Within rev-vdW-DF2, the band of the bend of OH bonded to Hf and Si (one mode per cell) at the reacting site after the step O-H* + HfCl4 → O-HfCl3* + HCl on alpha-quartz SiO2(0001) carrying 9.7 geminal silanols per square nanometre (1.4 nm² surface cell) (remark: such values missed their lab check in r2SCAN+rVV10; the product may have lower forms) is found to have a harmonic wavenumber of 1170 cm-1.
Within PBEsol on HSE06 geometries, a substitutional S impurity at the C site complexed with a C-site vacancy (S_{C}–V_{C}) in 4H-silicon carbide (4H polytype, charge +1, spin 1/2, on the hexagonal site of C and the quasi-cubic site of C, about Cs symmetry, nucleus: Si with 3 C at 1.88 to 1.91 Å, with the most spin, mean of 2 alike) is found to have a net spin on the atom (in its Voronoi cell) of 0.199 electrons.
Within r²SCAN, Ta on Hf's site next to interstitial H in HfO2 (Pca21) (charge 0, C1 symmetry, local vibrational mode: the 2nd highest of 3) is found to have a harmonic wavenumber of 1291 cm-1 and a harmonic wavenumber (D in place of the defect's H) of 946 cm-1.
Within RPBE-D3//r2SCAN+rVV10, Ru(EtCp)2 adsorbed on fluorinated bixbyite In2O3(111), with 3.4 bridging F per nm² (not dissociated, surface concentration 0.56E14 cm-2) (remark: not checked against measurements) is found to have an adsorption energy (negative if bound) of -1.08 eV.
the gas-phase dissociation CoCp(CO)(NMe3) → Co(CO)(NMe3) + Cp was studied in r2SCAN-D4//ωB97X-D3(BJ) (remark: not checked against measurements; a ground state's spin is unsure), where its bond dissociation energy at 0 K equals 2.78 eV.
Within GGA-PBEsol, the band of the bend of OH bonded to Ga (one mode per cell) at the reacting site before the step O-H* + O-Si(SiCl3)Cl2* → (O)2Si(SiCl3)Cl* + HCl (earlier: Si2Cl6 binds at O-H and loses Cl as HCl; SiCl3 = trichlorosilyl) on amorphous InGaZnO4 with 6.9 OH per nm² (1.2 nm² cell) (remark: not checked against measurements; one small patch, and a learned potential made the glass; rough, from few k-points) is found to have an infrared intensity (per cell, summed over both in-plane directions) of 97 km/mol.
Within r2SCAN+rVV10, Fe_3 cluster on uncovered β-Si3N4(0001) (energetically best arrangement flat on the substrate) (remark: the surface is metastable, as it has a lower form) is found to have a shortest Fe-Fe distance within the cluster of 2.39 Å, a shortest distance to a surface N atom of 1.87 Å, a net Bader charge on the cluster of 1.64 e, a net Hirshfeld spin moment on the cluster of 10.8 μB and an adhesion energy against the free cluster frozen in this shape (positive if bound) of 10.08 eV.
Within r2SCAN molecular dynamics, the recoil ejection of SiBr from the surface of bare p(2×2) buckled-dimer (100) surface of silicon modified by adding 3.4 HBr per square nanometer (COM kick to SiBr along the outward normal, E_recoil = 19.03 eV, 3 Si-Si bonds to slab, group's Si at depth 2.07 Å from topmost atom, A_cell = 1.18 nm², T = 0 K, one run) is found to have a greatest force pulling the SiBr back of 4.59 eV/Å, a rise of the SiBr at the greatest force of 1.21 Å, an angle of its flight from the normal (as the SiBr comes clear) of 9 degrees, a kinetic energy of its lateral motion (as the SiBr comes clear) of 0.21 eV, a kinetic energy of its rotation and vibration (as the SiBr comes clear) of 0.01 eV and a kinetic energy of the slab (as the SiBr comes clear) of 0.67 eV.
the H-transfer step from adsorbed CH3CH2CH2CH2 to the Ir(100) surface, CH3CH2CH2CH2* → CH3CH2CH2CH* + H* was studied in optB88-vdW//rev-vdW-DF2 (remark: not checked against measurements), where its reaction energy (each species adsorbed separately) equals -0.34 eV.
Within ωB97M-V/SMD//B3LYP-D4 with no outer waters, the [Al(C6H15NO3)(H2O)5]³⁺ complex in water (octahedral, singlet, ligand bound by 1 alcohol O, protonated at alcohol O ×2 and amine N; ligand, in any protonation state: triethanolamine) is found to have a HOMO energy of -10.177 eV, a LUMO energy (may be a diffuse state) of 0.354 eV, a continuum solvation energy of -1606.8 kJ/mol and a dipole moment (about the center of mass) of 7.39 D.
Within HSE06 on r2SCAN geometries, a Zn atom (neighbours O at 1.98, 2.01, 2.09 and 2.28 Å; H at 1.74 Å; nearest metal Ga at 3.19 Å; 1.74 Å from the defect) at an O vacancy with one H 2.8 Å away (charge 0; as H on metal; the missing O was bonded to 1 In, 1 Ga and 2 Zn; the metals nearest to the vacant site are Ga at 2.0 Å, In at 2.0 Å, Zn at 2.2 Å, Zn at 2.5 Å and In at 3.6 Å) in amorphous In-Ga-Zn-O (In:Ga:Zn = 3:2:1) (remark: not checked against measurements; a learned potential made the glass; it may ionize in a larger cell; the isotropic part lacks core polarization; this form is never the stable one in HSE06) is found to have an isotropic ⁶⁷Zn hyperfine coupling of -15.2 MHz, a principal ⁶⁷Zn hyperfine value (smallest in size) of -12.7 MHz, a principal ⁶⁷Zn hyperfine value (middle in size) of -15.2 MHz and a principal ⁶⁷Zn hyperfine value (largest in size) of -17.8 MHz.
amorphous TeO2 with one added Rh atom (net charge 0, mean of per-cell minimum-energy sites) was studied in r²SCAN (remark: a learned potential made the glass), where its Bader charge of Rh equals 0.56 e and its net spin moment equals 1 μB.
Within PBEsol on r2SCAN+rVV10 geometries, a shorted capacitor of polar (Pca21) Hf0.5Zr0.5O2 (001) between O-ended RuO2(100) electrodes (8 cation planes thick, ordered alloy, rutile RuO2 strained to fit the film, abrupt single-domain model, polarization counted from cubic fluorite, with 1 O removed for each outermost cation at its top interface, polarized toward the top interface) (remark: not checked against measurements; an electrode reconstructed) is found to have an out-of-plane electric field in the film (negative if it opposes the polarization) of -5.7 MV/cm.
indium phosphide (P63mc) (wurtzite, uniaxial tension along [2-1-10], all other stress components relaxed) was studied in r²SCAN, where its strain energy (at 28.1% tensile strain) equals 319.7 meV/atom.
Within rev-vdW-DF2, the band of the C-H stretch of CH2 bonded to two Mo and O (the higher in wavenumber of 2 such; one mode per cell) at the reacting site after the step OMe* → H2C=O* + H* (earlier: OMe is adsorbed alone) on Mo(110) with no preadsorbed species (1.1 nm² surface cell) (remark: the product may have lower forms) is found to have a mean length of the stretching bonds of 1.106 Å.
Within r2SCAN+rVV10 on r2SCAN geometries, interstitially incorporated Ir in H-containing amorphous SiBCN (8% H) (in charge state 0, mean value across supercells) (remark: not checked against measurements; the glass is a bond-switching model; the guest binds to a flaw of the glass in some cells; charge or spin leaves the guest in some cells; an electronic state is unsure; may be too low, as a lower state was found; a lower path may be missing) is found to have a barrier to migrate 10 Å from its lowest site of 4.86 eV.
Interstitial F in NbC (Fm-3m) (F takes a site of C and pushes that atom out, under 1 bar each of HF and H2, if no compound forms) was studied in PBEsol on rescaled r2SCAN geometries (remark: not checked against measurements; the defect's cell may have distorted, which slightly raises its energy), where its log10 of the solubility in F atoms per host atom (100 °C) equals -62.1, its log10 of the solubility in F atoms per host atom (400 °C) equals -35.9 and its log10 of the solubility in F atoms per host atom (800 °C) equals -23.6.
An O atom (bonded to 1 Si at 1.62 Å and 1 Sb at 2.01 Å with an angle of 148°; bonded to the added Sb; 0.1 Å into the amorphous SiO2 from the Si/SiO2 interface at the channel's upper face) at a Si dangling bond (backed by two Si and one O) with Sb in place of the Si (charge 0; 0.3 Å into the Si from the Si/SiO2 interface at the channel's upper face) in a stack of film of HfO2 on SiO2-covered Si(001) was studied in r2SCAN ΔSCF on HSE06 geometries (remark: atoms' shifts narrowly missed their lab check; one small model of the interface), where its core-level O 1s binding-energy shift (relative to the same atom without the defect) equals -0.91 eV.
the transition-state structure for P diffusing into the Ru(10-10) slab (1.4 P atoms/nm², between the most stable surface site and the most stable site 2.15–4.3 Å below the surface) was studied in rev-vdW-DF2 (remark: the saddle leads to a state with a displaced host atom), where its largest displacement of a host atom equals 0.89 Å and its strain energy of the host lattice equals 4.08 eV.
A substitutional Hf impurity at the Al site complexed with a substitutional Sc impurity at the Al site (Hf_{Al}–Sc_{Al}) in aluminum nitride (charge -1, spin 1, about Cs symmetry, nucleus: Sc with 4 N at 2.09 to 2.15 Å, part of the defect, 2.79 Å from the atom with the most spin) was studied in r2SCAN on HSE06 geometries, where its net spin on the atom (in its Voronoi cell) equals 0.551 electrons.
Within LAK on r2SCAN geometries, an O atom (bonded to 1 In, 1 Ga and 2 Zn at 1.91 to 2.19 Å) in amorphous In-Ga-Zn oxide (In:Ga:Zn = 2:1:2) (defect-free, quenched sample 6) (remark: such values missed their lab check; a learned potential made the glass) is found to have a quadrupole coupling C_Q of ¹⁷O of 1.94 MHz.
Within TASK, interstitial H near the Al2O3/Al0.25Ga0.75N(0001) interface (4.8 Å into amorphous Al2O3 from interface 1, Ga face (0001) of Al0.25Ga0.75N against Al2O3, bonded to 1 O at charge +1 and to 1 Al at charge -1) (remark: one site in one model; one charge is only metastable; the H stays a proton, with its electrons on the stack's own atoms; the same calculation in HSE06 missed its lab check) is found to have a transition level above valence band of Al0.25Ga0.75N (+1/0) of 4.47 eV.
Within HSE, interstitial hydrogen near the interface between Al2O3 and Ge(001) (0.9 Å into the amorphous Al2O3 from interface 1, the upper (001) face of Ge against Al2O3, bonded to 1 O at charge +1, bonded to 1 O at charge -1) (remark: one site in one model; includes a wider rearrangement of the stack; the H stays a proton, with its electrons on the stack's own atoms; this method missed its lab check) is found to have an effective correlation energy U (charge 0) of -0.61 eV.
the Σ9 (114) twin boundary in B20 CoSi was studied in r2SCAN + Landauer transport (remark: this method missed its lab check on pure metals' clean boundaries; sensitive to the cell, as the crystal has few channels; may not be converged), where its specific resistance equals 44.7 fΩ m², its mean electron reflection probability equals 74.6 % and its Landauer conductance per area equals 0.01667 ×10¹⁵ S/m².